Simulation summary

crystal  symmetry  case  functional  remark  result  experiment
MgRhPtAl  #216  iron on the rhodium site (FeRh), 1 in 8  HSE06  doubtful  density of states within about 0.4 eV of the Fermi level 0.217 states/eV per atom  -
Na2TaBiO6  R3  Hg substituting for Na (site 2 of 2), 1 in 8  HSE06  doubtful: it includes the strain energy of another functional's geometry  substitution energy 3.62 eV  -
La3Zn2Al  #123  (110)-oriented surface, 10.4 Å film  HISS+SOC  -  density of states within about 0.2 eV of the Fermi level 0.723 states/eV per atom  -
Mg2Rh2Al  #127  (100)-oriented surface, 12.6 Å film  r2SCAN  -  mean distance to the nearest neighbour 2.514 Å; distance between the film's outermost nuclei 11.37 Å; shortest distance between two atoms 2.358 Å  -
Sc5ZrRu6  #71  (001)-oriented surface, 6.7 Å film  HISS  doubtful: it includes the strain energy of another functional's geometry  surface energy 2.29 J/m2  -
Pd5Al6  #12  (110)-oriented surface, 11.0 Å film  optB86b-vdW  -  work function 4.46 eV  -
Pt4S3Te5  #156  bromine on the tellurium site (BrTe) (site 2 of 5), 1 in 20  rVV10  -  substitution energy 0.13 eV  -
Y2CoPdC  #12  -  r2SCAN  -  density of states within about 0.4 eV of the Fermi level 0.464 states/eV per atom  -
PdAg2F6  P-31m  -  r2SCAN  -  lattice constant a 5.488 Å; lattice constant c 4.891 Å  -
BaZnBiSb  #12  neutral antimony monovacancy (VSb), 32-atom cell  r2SCAN  -  density of states within about 0.4 eV of the Fermi level 0.230 states/eV per atom  -
Ru2RhCo3Al6  P1  -  TASK  doubtful: a missing or small moment may come from starting with too little spin, or none  density of states within about 0.4 eV of the Fermi level 0.321 states/eV per atom  -
Cd3MgZn2Se5Te  #8  -  MS0  doubtful: it includes the strain energy of another functional's geometry  formation energy -0.72 eV/atom  -
orthorhombic copper zinc silicon sulfide  -  iron on the zinc site (FeZn), 1 in 4  r2SCAN+rVV10  -  calculated widest gap near the Fermi level 0.855 eV; calculated gap between filled and empty levels 0.855 eV  undoped Cu2ZnSiS4 (orthorhombic, wurtzite-derived, Pmn21): band gap 3.25 eV
NbPtCu4  #216  gold on the copper site (AuCu), 1 in 16  mBEEF  -  density of states within about 0.4 eV of the Fermi level 0.466 states/eV per atom  -
FeRhNi6  #123  manganese on the iron site (MnFe), 1 in 4  PBEsol  -  lattice constant a 5.009 Å; lattice constant c 3.518 Å; mean distance from the doped site to its 12 nearest neighbours 2.499 Å; change in volume per atom 0.289 %  -
HfTiNi2  P21/m  (010) surface, 4.0 Å film  MS1  -  work function 4.10 eV  -
UB2C  #166  sulfur on the carbon site (SC), 1 in 6  HSE06  -  density of states within about 0.4 eV of the Fermi level 0.257 states/eV per atom; spin polarisation near the Fermi level 14.68 %; net spin moment of the cell 11.56 μB; largest spin moment on one atom 1.682 μB  -
CsLiCu2Br4  #23  neutral copper monovacancy (VCu), 32-atom cell, from the pure elements  r2SCAN+rVV10  -  formation energy 0.03 eV  -
cubic barium zirconate  #221  hafnium on the barium site (HfBa), 1 in 8  PBEsol  -  lattice constant a 4.168 Å; mean distance from the doped site to its 12 nearest neighbours 2.759 Å; change in volume per atom -0.958 %  -
TiPdIn  #194  (10-10)-oriented surface, 8.0 Å film  PBEsol  doubtful  density of states within about 0.2 eV of the Fermi level 1.210 states/eV per atom  -
Mg5CdS6  #12  (010)-oriented surface, 16.6 Å film  HSE12  -  electron affinity 2.98 eV  -
Cs2MoOCl5  #107  -  HSE12s  -  largest spin moment on one atom 0.507 μB  -
MgZn2SSe2  #156  -  HSE06  -  calculated smallest direct gap 2.584 eV  -
ZnN6  P1  neutral Cl interstitial, 28-atom cell  r2SCAN+D3(BJ)-ATM  -  net spin moment of the cell 1 μB; largest spin moment on one atom 0.138 μB  -